First-principles data

DFT-r2SCAN gives cleavage along the (100) plane of tin dioxide (SnO$_2$) (No. 136) (tetragonal rutile structure, split between adjacent oxygen planes spaced 0.53 Å apart) (remark: not checked against measurements) a relaxed work of separation (both faces together, in the 1×1 cell) of 2.90 J/m², a rigid work of separation (both faces together, unrelaxed) of 3.52 J/m², a peak traction (in rigid separation) of 27.5 GPa, an opening at the peak traction of 0.49 Å and a rigid work of separation per broken bond of 1.68 eV.

r2SCAN+rVV10 on r2SCAN geometries gives cleavage through a sheet of Zr on Mo sites in the (100) plane of Mo (Im-3m) (2.52 Zr per nm² or 1 per 4 primitive cells of the plane, neutral cell, cut between atomic planes 1.58 Å apart) (remark: not checked against measurements; r2SCAN probably overstates the clean faces' magnetism) a relaxed work of separation (both faces together) of 7.00 J/m².

RPBE on rescaled PBEsol geometries gives cleavage along a (0001) plane doped with Bi at Co sites in cobalt (Co) (No. 194) (1 Bi per 4 primitive in-plane unit cells (planar density 4.78 × 10¹⁴ cm⁻²), electrically neutral cell, fracture plane between layers initially 1.98 Å apart) (remark: not checked against measurements) a relaxed work of separation (both faces together) of 1.142 J/m².

RPBE on rescaled r2SCAN geometries gives cleavage along the (001) plane of dititanium nitride (Ti$_2$N) (No. 136) (anti-rutile-type structure, cut between atomic planes 1.51 Å apart, with Ti and N outermost on both sides) (remark: not checked against measurements) a relaxed work of separation (both faces together, in the 1×1 cell) of 4.90 J/m², a rigid work of separation (both faces together, unrelaxed) of 5.43 J/m² and a peak traction (in rigid separation, estimated at r2SCAN's peak opening) of 40.6 GPa.

PBEsol on rescaled r2SCAN geometries gives cleavage on the (10-11) plane of Ti (P63/mmc) (cut between atomic planes 1.86 Å apart) (remark: not checked against measurements; may be of another magnetic state; in r2SCAN the structure is unstable, or nearly so, even before it's strained) a relaxed work of separation (both faces together, in the 1×1 cell) of 4.26 J/m², a rigid work of separation (both faces together, unrelaxed) of 4.34 J/m² and a peak traction (in rigid separation, estimated at r2SCAN's peak opening) of 18.9 GPa.

HSE06 on r2SCAN geometries predicts that cleavage on the (001) plane of SiO2 (P41212) (α-cristobalite structure, cut between atomic planes 0.79 Å apart, with O outermost on both sides) (remark: not checked against measurements; may depend on the slab's thickness; the slab may have begun to change phase, so it may depend on the thickness) has a relaxed work of separation (both faces together, in the 1×1 cell) of 4.37 J/m².

r2SCAN+rVV10 on r2SCAN geometries gives cleavage on the (001) plane of TiSi2 (Cmcm) (C49 structure, axes a < c < b, cut between atomic planes 1.78 Å apart, with Ti and Si outermost on both sides) (remark: not checked against measurements) a relaxed work of separation (both faces together, in the 1×1 cell) of 3.74 J/m², a rigid work of separation (both faces together, unrelaxed) of 4.02 J/m² and a peak traction (in rigid separation, estimated at r2SCAN's peak opening) of 36.2 GPa.

r2SCAN+rVV10 on r2SCAN geometries gives cleavage along the (10$\bar{1}$0) plane of zirconium (Zr) (No. 194) (cleaved between atomic layers spaced 1.87 Å apart) (remark: not checked against measurements; r2SCAN probably overstates the clean faces' magnetism) a relaxed work of separation (both faces together, in the 1×1 cell) of 3.94 J/m², a rigid work of separation (both faces together, unrelaxed) of 3.99 J/m² and a peak traction (in rigid separation, estimated at r2SCAN's peak opening) of 18.5 GPa.

HSE06 on r2SCAN geometries gives cleavage along the (0001) plane of silicon carbide (SiC) (No. 186) (Si/C-terminated surface pair of 6H, formed by parting adjacent atomic layers originally 1.89 Å apart) (remark: not checked against measurements; may depend on the slab's thickness) a relaxed work of separation (both faces together, in the 1×1 cell) of 7.20 J/m².

DFT-r2SCAN gives cleavage along the (0001) plane of beryllium oxide (BeO) (No. 186) (w-structure, fracture between planes separated by 1.65 Å, exposing Be on one side and O on the opposite side) (remark: not checked against measurements; may depend on the slab's thickness) a relaxed work of separation (both faces together, in the 1×1 cell) of 9.01 J/m², a rigid work of separation (both faces together, unrelaxed) of 9.83 J/m² and a rigid work of separation per broken bond of 3.86 eV.

DFT-r2SCAN gives cleavage on the (110) plane of HfC (Fm-3m) (with a stepped cut in a cell of 4.64 × 6.56 Å) (remark: not checked against measurements) a relaxed work of separation (both faces together, for the lowest structure found in r2SCAN) of 5.79 J/m².

DFT-r2SCAN gives cleavage along the (110) plane of ruthenium(IV) oxide (RuO$_2$) (No. 136) (tetragonal rutile structure, split between adjacent oxygen planes spaced 0.70 Å apart) (remark: not checked against measurements) a relaxed work of separation (both faces together, in the 1×1 cell) of 2.81 J/m².

RPBE on rescaled r2SCAN geometries gives cleavage along the (311) plane of ruthenium aluminide (RuAl) (No. 221) (split across an interplanar gap of 0.45 Å, exposing ruthenium on one face and aluminum on the opposite face) (remark: not checked against measurements; may be of another magnetic state) a relaxed work of separation (both faces together, in the 1×1 cell) of 4.85 J/m², a rigid work of separation (both faces together, unrelaxed) of 5.14 J/m² and a peak traction (in rigid separation, estimated at r2SCAN's peak opening) of 31.0 GPa.

PBEsol on rescaled r2SCAN geometries gives cleavage on the (100) plane of KTaO3 (Pm-3m) (cubic perovskite structure, cut between atomic planes 2.00 Å apart, with K and O outermost on one side and Ta and O on the other) (remark: not checked against measurements; may depend on the slab's thickness) a relaxed work of separation (both faces together, in the 1×1 cell) of 2.31 J/m² and a rigid work of separation (both faces together, unrelaxed) of 3.64 J/m².

DFT-r2SCAN predicts that cleavage along a (111) plane doped with S at Cu sites in copper (Cu) (No. 225) (1 S per 2 primitive in-plane unit cells (planar density 9.04 × 10¹⁴ cm⁻²), electrically neutral cell, fracture plane between layers initially 2.06 Å apart) (remark: not checked against measurements) has a relaxed work of separation (both faces together) of 1.22 J/m².

r2SCAN+rVV10 on r2SCAN geometries predicts that cleavage on the (110) plane of RhSi (P213) (B20 structure, cut between atomic planes 0.44 Å apart, with Si outermost on both sides) (remark: not checked against measurements) has a relaxed work of separation (both faces together, in the 1×1 cell) of 3.92 J/m², a rigid work of separation (both faces together, unrelaxed) of 4.30 J/m² and a peak traction (in rigid separation, estimated at r2SCAN's peak opening) of 31.5 GPa.